Calculated properties

At the transition-state theory on optB88-vdW//r²SCAN+rVV10 level, the reaction O-[C4H12NSi]* + AlMe3 → O-AlMe2* + [C4H12NSi]Me (AlMe3 = trimethylaluminium) at a full inhibitor layer of bis(dimethylamino)dimethylsilane (bound by SiMe2(NMe2)2 + H* → SiC4H12N* + C2H7N; 2.1 per nm²), less one molecule per cell, on a-SiO$_2$ (4.1 OH/nm²) (1.45 nm² periodic slab, gas held at 10 Pa) (remark: not checked against measurements; one patch of a glass that a learned potential made; the reference layer relaxed to a lower form; the slab has a lower form; with estimated vibrations) shows a log10 of the net rate per site in s⁻¹, ignoring competing reactions (150 °C) of -11.6, a log10 of the net rate per site in s⁻¹, ignoring competing reactions (250 °C) of -9.2 and a log10 of the net rate per site in s⁻¹, ignoring competing reactions (350 °C) of -7.8.